{"formula": "MnFe2Ga3", "sg": "Cmmm", "xc": "MS1", "net magnetic moment μ [Bohr magnetons per atom]": 1.14}
{"formula": "CoInO4", "sg": "P21/c", "xc": "HSE06", "net magnetic moment μ [Bohr magnetons per atom]": 0.33}